DFT results

| compound | space group | case | method | n at 589 nm (for ħω < direct Eg) | birefringence Δn at 589 nm for a photon energy below the direct gap |
|---|---|---|---|---|---|
| Cs2NiO2 | I4/mmm | gap: HSE06, wavelength: 589, thickness: 500 | r2SCAN+U with independent particles and HSE06's gap, at 589 nm | 1.80 | 0.269 |
| orthorhombic Hf2O6Ti | Pbcn | gap: HSE06, wavelength: 589, thickness: 500 | r2SCAN with independent particles and HSE06's gap, at 589 nm | 2.18 | 0.088 |